DFT results

We ran r2SCAN+rVV10 on a single titanium atom on the (100) face of copper (remark: this method missed its lab check on metal adatoms) and found that its E_b of the adatom relative to the free atom (negative = bound) is -3.450 eV.